Calculations on tetragonal ordered Si₀.₅Ge₀.₅C (No. 115) with PET-OMAD-S+D3(BJ) (machine-learned potential) yield an E_mix (ref. SiC and GeC, both F-43m) of 14.17 meV/atom.
Calculations on cubic ordered Si₀.₂₅Ge₀.₇₅C (No. 215) with GFN1-xTB (tight binding) yield an E_mix (ref. SiC and GeC, both F-43m) of -57.53 meV/atom.
Calculations on cubic ordered Si₀.₇₅Ge₀.₂₅C (No. 215) with GFN1-xTB (tight binding) yield an E_mix (ref. SiC and GeC, both F-43m) of -58.43 meV/atom.